We ran r2SCAN on interstitial C in beta-Ga2O3 in C2/m (charge +4) (remark: such values missed their lab check) and found that its initial-state ΔEB(O 1s) w.r.t. perfect crystal (avg. of 2 atoms at r = 1.3 Å from defect center, lower-valued of 2 site types at this r) is 3.54 eV, its initial-state O 1s core-level binding energy shift relative to the pristine crystal for an atom 1.3 Å from the defect center (higher value of 2 inequivalent site types at that distance) is 3.81 eV, its O 1s EB(defective) − EB(pristine) in the initial-state picture for an atom 2.5 Å from the defect centre is 1.73 eV, its O 1s EB(defective) − EB(pristine) in the initial-state picture for an atom 2.9 Å from the defect centre is 1.55 eV, its O 1s core-electron binding energy shift ΔCEBE referenced to defect-free bulk (initial-state model, mean of 2 atoms at a distance of 3.0 Å from the defect centre) is 1.44 eV and its O 1s binding energy shift from the defect-free crystal in the initial-state approximation, for one atom 3.4 Å from the defect centre (lower value of 2 site types at this distance) is 1.17 eV. When the reaction O-[C3H9Si]* + Ru(EtCp)2 → O-Ru(EtCp)* + [C3H9Si]EtCp (Ru(EtCp)2 = bis(ethylcyclopentadienyl)ruthenium) at a full inhibitor layer of (dimethylamino)trimethylsilane (bound by SiMe3(NMe2) + H* → SiC3H9* + C2H7N; 3.4 per nm²), less one molecule per cell, on amorphous InGaZnO4 with 6.9 OH/nm² (1.16 nm² cell) is calculated with HSE06-D3(BJ)//r2SCAN+rVV10 (remark: not checked against measurements; from a constrained structure, not a true saddle; one patch of a glass that a learned potential made; the slab has a lower form), the ΔETS (vs. separated reactants) is 5.53 eV and the reaction barrier from the adsorbed state is 6.33 eV. When O on N's site in wurtzite AlN in P63mc (charge -1, O relaxed off the site, no free-carrier scattering, 1e20 defects/cm³) is calculated with HSE06 (partly with r2SCAN force constants) + T-matrix and Boltzmann transport (remark: the same calculation in r2SCAN missed its lab check on dopants that give free carriers; the defect's scattering is probably a little low), the lattice thermal conductivity perpendicular to the c axis at 300 K is 112 W m-1 K-1 and the lattice contribution to the thermal conductivity in the c direction at 300 K is 121 W m-1 K-1. When aqueous [Sn(C2H8N2)(H2O)2]²⁺ (seesaw, singlet, ligand bound by 2 amine N; ligand, in any protonation state: ethylenediamine) is calculated with ωB97M-V/SMD//B3LYP-D4 with 12 explicit outer waters, the total intrinsic atomic orbital (IAO) charge on the outer waters is 0.37 e. When the formation of InCl2 and CH3Cl from InCl3 and CH3 via gas-phase abstraction is calculated with r2SCAN-D4//ωB97X-D3(BJ), the enthalpy change of the reaction at 298 K is 13.6 kJ mol⁻¹. When Ti replacing B in zinc-blende BP (charge +1, Ti relaxed off the site, no free-carrier scattering, 1e20 defects/cm³) is calculated with r2SCAN + T-matrix and Boltzmann transport (remark: this method missed its lab check on dopants that give free carriers), the average phonon-defect scattering rate at 1.5 THz due to the mass difference only is 0.052 ns⁻¹, the average phonon-defect scattering rate at 2 THz due to the mass difference only is 0.18 ns⁻¹, the average phonon-defect scattering rate at 3 THz due to the mass difference only is 1.1 ns⁻¹, the average phonon-defect scattering rate at 4 THz due to the mass difference only is 5.1 ns⁻¹, the average phonon-defect scattering rate at 6 THz due to the mass difference only is 91 ns⁻¹ and the average phonon-defect scattering rate at 8 THz due to the mass difference only is 78 ns⁻¹. We ran HSE06 on interstitial H in amorphous In-Ga-Zn oxide (In:Ga:Zn = 1:2:1) (171-atom sample no. 5, Fermi level at the conduction band minimum, against ½H2) (remark: a learned potential made the glass; the activation energy is too high, to judge by measurements; the highest saddle's energy is only estimated) and found that its sum of the lowest formation energy and the long-range migration barrier, charge +1 is 0.55 eV. We ran LAK on r2SCAN geometries on the Shockley partial with its Burgers vector at 90° to the dislocation line in InAs in F-43m (Burgers vector 1/6⟨112⟩, line along ⟨110⟩, glide plane (111), core structure: glide set, with the double-period reconstruction, dipole array with cores 21 Å apart) (remark: not checked against measurements; a filled level lies in the conduction band, which a lone core would probably empty) and found that its average line energy of the As- and In-terminated dislocation cores, sum of core, elastic strain and fault terms is 0.468 eV/Å.